the surface dissociation step C₂H₆(ad) → 2 CH₃(ad) on iridium(111) was studied in RPBE//rev-vdW-DF2 (remark: only an estimate, as no saddle converged; the reactant is unbound in this method, so this means little), where its activation barrier relative to the adsorbed reactant equals 2.15 eV.
Within DFT-r2SCAN, an O atom (bonded to 2 Ga and 1 Zn; 3.33 Å from the defect) at an O vacancy holding one H (charge +1; as H on metal; the missing O was bonded to 1 Ga and 3 Zn; nearest metals Zn at 1.7 Å, Zn at 1.8 Å, Zn at 2.6 Å, Ga at 3.2 Å and Ga at 3.2 Å) in amorphous Ga-Zn oxide (Ga:Zn = 1:1) (remark: such values missed their lab check; a learned potential made the glass; includes a lasting rearrangement of the glass) is found to have a ¹⁷O C_Q of 6.61 MHz and an EFG asymmetry parameter η of 0.26.